WCr4Al (space group F-43m, no. 216) by r²SCAN -> formation enthalpy 0.14 eV/atom
Fe2Ni8Si (space group C2/m, no. 12) by r²SCAN -> minimum iron–nickel bond distance d_min 2.43 Å, minimum nickel–silicon bond distance d_min 2.43 Å, nearest-neighbour spacing d(Ni–Ni) 2.46 Å
Sr2CoReO6 (space group R-3, no. 148) by r²SCAN+U -> wavelength of the reflectance dip 500 nm, R_min at the reflectivity dip 14 %
Tl2MgTe2 (space group Ibam, no. 72) by r²SCAN shifted to the HSE06 gap + SOC -> n(0) 3.23, ion-clamped dielectric constant 10.4, index of refraction at 589 nm 4.13, double refraction at long wavelengths 0.264, birefringence at 589 nm 0.384, absorption threshold for vertical transitions at α = 1 μm⁻¹ 1.51 eV